DFT results

Ti3Ni2Si3Ge (space group Cm) by PET-OMat-S (machine-learned potential) -> E_form -0.63 eV/atom
Cs2RbNbOF5 (space group I4mm) by SevenNet-0 (machine-learned potential) (remark: without LO-TO splitting) -> maximum zone-center phonon frequency (no LO-TO splitting) 857 1/cm
Ta4SnC2Se (space group P-6m2), +3% uniaxial strain along [1-100] by r2SCAN meta-GGA -> unit-cell parameter a 3.416 Å, lattice constant c 12.48 Å, ρ_calc 12.65 g/cm^3, mean nearest-neighbour (NN) spacing 2.363 Å, shortest center-to-vertex distance in the C coordination polyhedron 2.194 Å, maximum first-shell bond length around carbon 2.244 Å
Pb₄SSe₂Te (space group R3m) by PBE0 -> volume 29.9 Å³ per atom
Ag₄CuAl₃ (space group P2/m) by WC -> density of states N(E) averaged over approximately E_F ± 0.2 eV 0.269 states/eV per atom
Ru₃Co₃Ni₂ (space group Immm), using the Fe₃Co₃Ni₂ cell parameters by DFT (PBEsol) -> theoretical band gap E_g 0.00 eV
Zn₃Sn₃Se₅Te (space group C2/m) by r2SCAN meta-GGA -> ρ_calc 6.211 g/cm^3, mean nearest-neighbour (NN) spacing 2.772 Å, unit-cell parameter a 12.97 Å, unit-cell parameter b 5.726 Å, lattice constant c 8.187 Å, cell angle beta (conventional cell) 109.1 degrees
B2 PdAl (space group Pm-3m), +1.6% biaxial strain in the (001) plane, other dimensions held by DFT (PBEsol) -> density of states N(E) averaged over approximately E_F ± 0.2 eV 0.322 states/eV per atom, average Fermi velocity 10.40 10⁵ m/s, strain energy E_s 7.406 meV per atom, average in-plane stress (σ_xx + σ_yy)/2 (tensile > 0) 5.183 GPa
W₂Ir₃Zn (space group P4/mmm) by r2SCAN meta-GGA -> reflectance (589 nm) 57.96 %, refractive index at a wavelength of 589 nm 4.370, k (589 nm) 3.570, refractive index at a wavelength of 193 nm 1.490, k (193 nm) 2.532
GeH3Cl (space group Cmc21), at 2 GPa by rev-vdW-DF2 -> electron effective mass 0.48 m_e
BaCrS₂O₈ (space group R-3) by PBEsol+DMFT -> long-time d-shell moment in the paramagnet (maximum over sites) 3.900 μB, maximum equal-time d-shell moment 3.937 μB
carbon dioxide (CO₂) (space group Pnma) by r2SCAN+D3(BJ) (remark: doubtful) -> unit-cell parameter a 9.052 Å, unit-cell parameter b 5.091 Å